Crystal	System	Theory	Remark	Result
surface reaction SiH3Br_ads → SiH3_ads + Br_ads on C54-type TiSi2(131) terminated by both Si and Ti atoms (axis convention a < b < c)	-	harmonic transition-state theory on optB88-vdW//rev-vdW-DF2	the same calculation in rev-vdW-DF2 missed its lab check on barriers; the saddle has no imaginary mode on a rigid slab; it probably has a faster way to split; the saddle is mainly another motion than the bond's breaking	log10 of the forward rate constant in s⁻¹ (200 °C) 8.2; log10 of the forward rate constant in s⁻¹ (300 °C) 9.0; log10 of the forward rate constant in s⁻¹ (400 °C) 9.5; log10 of the backward rate constant in s⁻¹ (300 °C, per site at unit coverages) -0.7; log10 of the reaction probability per collision from the gas (300 °C) 0.0
CH2CH* → CH2C* + H* on the Al-terminated Ni2Al3(10-11) surface	-	harmonic transition-state theory on optB88-vdW//rev-vdW-DF2	the same calculation in rev-vdW-DF2 missed its lab check on barriers	log10 of the forward rate constant in s⁻¹ (200 °C) 6.2; log10 of the forward rate constant in s⁻¹ (300 °C) 7.4; log10 of the forward rate constant in s⁻¹ (400 °C) 8.3; log10 of the backward rate constant in s⁻¹ (300 °C, per site at unit coverages) 3.6
the reaction SiHCl3* → SiCl3* + H* on Co/Si-terminated CoSi(100) precovered with 0.6 iPr-dad per nm²	1.56 nm² cell, iPr-dad: 1,4-diisopropyl-1,4-diazabutadiene	harmonic transition-state theory on RPBE//rev-vdW-DF2	may be too fast, as any rise to the separated fragments isn't counted	log10 of the forward rate constant in s⁻¹ (200 °C) 10.9; log10 of the forward rate constant in s⁻¹ (300 °C) 11.3; log10 of the forward rate constant in s⁻¹ (400 °C) 11.6; log10 of the reaction probability per collision from the gas (300 °C, if the layer doesn't block it) -0.9
the reaction Si3H8* → SiH3SiH2SiH2* + H* on Ru/Si-terminated CsCl-type RuSi(110) precovered with 2.1 tmm per nm²	0.97 nm² cell, tmm: trimethylenemethane	harmonic transition-state theory on rev-vdW-DF2	this method missed its lab check on clean surfaces' barriers; an adsorbate has partly split; it may split as it lands	log10 of the forward rate constant in s⁻¹ (200 °C) 0.5; log10 of the forward rate constant in s⁻¹ (300 °C) 2.6; log10 of the forward rate constant in s⁻¹ (400 °C) 4.1
the reaction CH2CH(CH2)NH* → CH2CH(CH2)N* + H* on Al-terminated NiAl(100)	-	harmonic transition-state theory on rev-vdW-DF2	this method missed its lab check on barriers	log10 of the forward rate constant in s⁻¹ (200 °C) -2.7; log10 of the forward rate constant in s⁻¹ (300 °C) 0.1; log10 of the forward rate constant in s⁻¹ (400 °C) 2.1; log10 of the backward rate constant in s⁻¹ (300 °C, per site at unit coverages) 1.1
the reaction Rh(hfac)(CO)2* → Rh(CO)2* + hfac* on Rh(211) precovered with 5.6 O per nm²	1.78 nm² cell, hfac: hexafluoroacetylacetonate	harmonic transition-state theory on r²SCAN+rVV10//rev-vdW-DF2	the same calculation in rev-vdW-DF2 missed its lab check on clean surfaces' barriers; the slab's lower magnetic state isn't used; may be too fast, as any rise to the separated fragments isn't counted; DFT didn't follow the whole path	log10 of the forward rate constant in s⁻¹ (200 °C) 5.0; log10 of the forward rate constant in s⁻¹ (300 °C) 6.5; log10 of the forward rate constant in s⁻¹ (400 °C) 7.5; log10 of the reaction probability per collision from the gas (300 °C, if the layer doesn't block it) 0.0
CH3CH(CH3)OH(ads) → CH3CH(CH3)O(ads) + H(ads) on Mo(110) at a CO precoverage of 10.7 nm⁻²	1.12 nm² surface supercell	harmonic transition-state theory on r²SCAN+rVV10//rev-vdW-DF2	the same calculation in rev-vdW-DF2 missed its lab check on clean surfaces' barriers; may be too fast, as any rise to the separated fragments isn't counted	log10 of the forward rate constant in s⁻¹ (200 °C) 5.1; log10 of the forward rate constant in s⁻¹ (300 °C) 6.0; log10 of the forward rate constant in s⁻¹ (400 °C) 6.7; log10 of the reaction probability per collision from the gas (300 °C, if the layer doesn't block it) -7.7
the reaction CH3C(CH2)(CH3)NH2* + O* → CH3C(CH)(CH3)NH2* + OH* on W(110)	-	harmonic transition-state theory on r²SCAN+rVV10//rev-vdW-DF2	the same calculation in rev-vdW-DF2 missed its lab check on barriers	log10 of the forward rate constant in s⁻¹ (200 °C, per site at unit coverages) -0.6; log10 of the forward rate constant in s⁻¹ (300 °C, per site at unit coverages) 1.8; log10 of the forward rate constant in s⁻¹ (400 °C, per site at unit coverages) 3.5; log10 of the backward rate constant in s⁻¹ (300 °C, per site at unit coverages) 5.8
the reaction Ti(CH3)Cl3* + SiCl3* → Ti(CH3)Cl2* + SiCl4* on Si/Ti-terminated Ti5Si3(0001)	-	harmonic transition-state theory on rev-vdW-DF2	this method missed its lab check on barriers; the program warned about an electronic state; the path may rise further; only an estimate, as no saddle converged	log10 of the forward rate constant in s⁻¹ (200 °C, per site at unit coverages) -23.8; log10 of the forward rate constant in s⁻¹ (300 °C, per site at unit coverages) -17.0; log10 of the forward rate constant in s⁻¹ (400 °C, per site at unit coverages) -12.2; log10 of the backward rate constant in s⁻¹ (300 °C, per site at unit coverages) -13.3
MoI4(ads) → MoI3(ads) + I(ads) on Si-terminated Mo3Si(110), N(CH3)2-precovered at 3.7 nm⁻²	1.35 nm² surface supercell	harmonic transition-state theory on r²SCAN+rVV10//rev-vdW-DF2	the same calculation in rev-vdW-DF2 missed its lab check on clean surfaces' barriers; the layer rearranges into a higher form than its reference, and a lower one may exist; the barrier may be too high, as the path starts above the reactants' lowest state; the search may have missed a lower arrangement of the layer; may be too fast, as any rise to the separated fragments isn't counted	log10 of the forward rate constant in s⁻¹ (200 °C) -0.5; log10 of the forward rate constant in s⁻¹ (300 °C) 1.8; log10 of the forward rate constant in s⁻¹ (400 °C) 3.4
reaction IrCp(CO)2* → Ir(CO)2* + (Cp)* on Ir(111) precovered with 1.2 (Cp) per nm²	1.61 nm² surface supercell	harmonic transition-state theory on RPBE//rev-vdW-DF2	an adsorbate's ring lies on the surface, and has nearly left its metal; may be too fast, as any rise to the separated fragments isn't counted	log10 of the forward rate constant in s⁻¹ (200 °C) 8.2; log10 of the forward rate constant in s⁻¹ (300 °C) 9.1; log10 of the forward rate constant in s⁻¹ (400 °C) 9.8
the reaction Ru(CH2CHCHCH2)(PhEt)* → Ru(PhEt)* + CH2CHCHCH2* on Ru(10-15) precovered with 11.8 H per nm²	1.69 nm² cell, PhEt: ethylbenzene	harmonic transition-state theory on RPBE//rev-vdW-DF2	an adsorbate's ring lies on the surface, and has nearly left its metal; may be too fast, as any rise to the separated fragments isn't counted	log10 of the forward rate constant in s⁻¹ (200 °C) 9.6; log10 of the forward rate constant in s⁻¹ (300 °C) 10.3; log10 of the forward rate constant in s⁻¹ (400 °C) 10.7
reaction AlCpI* → Al(Cp)* + I* on Al/Cu-terminated η2-CuAl(001) (axes b < c < a)	-	harmonic transition-state theory on RPBE//rev-vdW-DF2	an adsorbate has partly split	log10 of the forward rate constant in s⁻¹ (200 °C) 4.7; log10 of the forward rate constant in s⁻¹ (300 °C) 5.8; log10 of the forward rate constant in s⁻¹ (400 °C) 6.6
the reaction TiO* → Ti* + O* on N/Ti-terminated TiN(100)	-	harmonic transition-state theory on r²SCAN+rVV10//rev-vdW-DF2	the same calculation in rev-vdW-DF2 missed its lab check on barriers	log10 of the forward rate constant in s⁻¹ (200 °C) -11.8; log10 of the forward rate constant in s⁻¹ (300 °C) -7.5; log10 of the forward rate constant in s⁻¹ (400 °C) -4.4; log10 of the backward rate constant in s⁻¹ (300 °C, per site at unit coverages) 12.2
CuI* decomposition into Cu* + I* on aluminum-terminated θ-CuAl2(001) with 21.9 Cu per nm² already adsorbed	1.46 nm² surface supercell	harmonic transition-state theory on rev-vdW-DF2	this method missed its lab check on clean surfaces' barriers; the surface itself rearranges; the layer rearranges into a lower form than its reference; an adsorbed state may be short-lived; it may split as it lands; the layer has a lower arrangement that the search missed; the barrier may be far too high, as the path may not begin at the reactant's lowest pose; counts from the reactant's rearranged layer; the top may be too high, as its layer is in a higher form than the reactant's; the layer is metastable	log10 of the forward rate constant in s⁻¹ (200 °C) 4.3; log10 of the forward rate constant in s⁻¹ (300 °C) 5.8; log10 of the forward rate constant in s⁻¹ (400 °C) 6.9
dissociation of adsorbed SiHCl3 into adsorbed SiHCl2 and Cl on the I-covered, Si-terminated TaSi2(10-12) surface (6.5 I nm⁻²)	1.53 nm² surface supercell	harmonic transition-state theory on RPBE//rev-vdW-DF2	the surface itself rearranges; an adsorbed state may be short-lived; the layer rearranges into a higher form than its reference, and a lower one may exist; the search may have missed a lower arrangement of the layer; the reactant is unbound in this method, so this means little	log10 of the forward rate constant in s⁻¹ (200 °C) -29.1; log10 of the forward rate constant in s⁻¹ (300 °C) -22.0; log10 of the forward rate constant in s⁻¹ (400 °C) -17.0
reaction Si(CH3)(N(C(CH3)(NCH3))(CH3))* → SiN(C(CH3)(NCH3))(CH3)* + CH3* on Ni(111)	-	harmonic transition-state theory on rev-vdW-DF2	this method missed its lab check on barriers	log10 of the forward rate constant in s⁻¹ (200 °C) 1.3; log10 of the forward rate constant in s⁻¹ (300 °C) 3.3; log10 of the forward rate constant in s⁻¹ (400 °C) 4.8; log10 of the backward rate constant in s⁻¹ (300 °C, per site at unit coverages) 5.9
reaction Sc(Me-amd)Cp2* → Sc(cyclo[CCHCHCHCH])(Me-amd)(Cp)* + H* on Al/Sc-terminated Al3Sc(111) precovered with 2.5 CH3CH(CH2)CH3 per nm²	2.03 nm² cell, Me-amd: N,N'-dimethylacetamidinate	harmonic transition-state theory on optB88-vdW//rev-vdW-DF2	the same calculation in rev-vdW-DF2 missed its lab check on clean surfaces' barriers; may be too fast, as any rise to the separated fragments isn't counted	log10 of the forward rate constant in s⁻¹ (200 °C) 0.6; log10 of the forward rate constant in s⁻¹ (300 °C) 2.8; log10 of the forward rate constant in s⁻¹ (400 °C) 4.4
the reaction SiIOH* → SiOH* + I* on Mo/Si-terminated tetragonal MoSi2(110)	-	harmonic transition-state theory on RPBE//rev-vdW-DF2	the saddle has no imaginary mode on a rigid slab	log10 of the forward rate constant in s⁻¹ (200 °C) 12.4; log10 of the forward rate constant in s⁻¹ (300 °C) 12.4; log10 of the forward rate constant in s⁻¹ (400 °C) 12.4; log10 of the backward rate constant in s⁻¹ (300 °C, per site at unit coverages) 10.3
the reaction Ru(acac)3* → Ru(CH3C(O)CC(CH3)O)(acac)2* + H* on Al-terminated RuAl(100) precovered with 2.5 CH3 per nm²	1.61 nm² cell, acac: acetylacetonate	harmonic transition-state theory on r²SCAN+rVV10//rev-vdW-DF2	the same calculation in rev-vdW-DF2 missed its lab check on clean surfaces' barriers; may be too fast, as any rise to the separated fragments isn't counted	log10 of the forward rate constant in s⁻¹ (200 °C) -9.4; log10 of the forward rate constant in s⁻¹ (300 °C) -5.5; log10 of the forward rate constant in s⁻¹ (400 °C) -2.9
the reaction PtO(acac)* → PtO* + acac* on Pt(111)	acac: acetylacetonate	harmonic transition-state theory on rev-vdW-DF2	this method missed its lab check on barriers	log10 of the forward rate constant in s⁻¹ (200 °C) 1.3; log10 of the forward rate constant in s⁻¹ (300 °C) 3.6; log10 of the forward rate constant in s⁻¹ (400 °C) 5.1; log10 of the backward rate constant in s⁻¹ (300 °C, per site at unit coverages) 7.1
Zr(CH3)I3* → ZrI3* + CH3* step on Al-terminated D0₂₃ ZrAl3(110)	-	harmonic transition-state theory on optB88-vdW//rev-vdW-DF2	the same calculation in rev-vdW-DF2 missed its lab check on barriers	log10 of the forward rate constant in s⁻¹ (200 °C) 7.3; log10 of the forward rate constant in s⁻¹ (300 °C) 8.4; log10 of the forward rate constant in s⁻¹ (400 °C) 9.1; log10 of the backward rate constant in s⁻¹ (300 °C, per site at unit coverages) 9.2
reaction Ni(CH2CHCH2)(Cp)* → Ni(Cp)* + CH2CHCH2* on Si-terminated NiSi2(111) precovered with 5.2 H per nm²	1.15 nm² surface supercell	harmonic transition-state theory on RPBE//rev-vdW-DF2	the layer rearranges into a higher form than its reference, and a lower one may exist; DFT didn't follow the whole path; may be too fast, as any rise to the separated fragments isn't counted	log10 of the forward rate constant in s⁻¹ (200 °C) 8.9; log10 of the forward rate constant in s⁻¹ (300 °C) 9.8; log10 of the forward rate constant in s⁻¹ (400 °C) 10.5; log10 of the reaction probability per collision from the gas (300 °C, if the layer doesn't block it) -7.6
CH3CH(CH3)NCHCNC(CH3)CH3(ads) → CH3CH(CH2)NCHCNC(CH3)CH3(ads) + H(ads) on CoSi2(110) with mixed Co/Si termination	-	harmonic transition-state theory on RPBE//rev-vdW-DF2	-	log10 of the forward rate constant in s⁻¹ (200 °C) 2.1; log10 of the forward rate constant in s⁻¹ (300 °C) 3.9; log10 of the forward rate constant in s⁻¹ (400 °C) 5.1; log10 of the backward rate constant in s⁻¹ (300 °C, per site at unit coverages) 3.1